{"formula": "hexagonal BN", "case": "substitutional carbon impurity at the boron site (CB), at the measured lattice, charge 0, spin 1/2, about C3v symmetry, nucleus: B with 3 N at 1.44 to 1.45 Å, 3.54 Å from the atom with the most spin, mean of 3 alike", "xc": "r2SCAN on HSE06 geometries", "remark": "in a test radical the isotropic part was over 25% off the all-electron value", "isotropic ¹¹B hyperfine coupling a [MHz]": 0.10, "axial ¹¹B hyperfine coupling b (A∥ = a + 2b) [MHz]": 0.52}